DFT results

[r2SCAN on HSE06 geometries] aluminum nitride (AlN), defect pair of germanium on the aluminum site and a vacant nitrogen site, charge -1, spin 1/2, about Cs symmetry, nucleus: N with 4 Al at 1.89 to 1.98 Å, 1.98 Å from the atom with the most spin, mean of 2 alike (remark: this charge is never the stable one; in a test radical the isotropic part was over 25% off the all-electron value): isotropic hyperfine parameter A_iso of ¹⁴N = 19.5 MHz, ¹⁴N dipolar HFCC A_dip (A∥ = A_iso + 2A_dip) = 1.41 MHz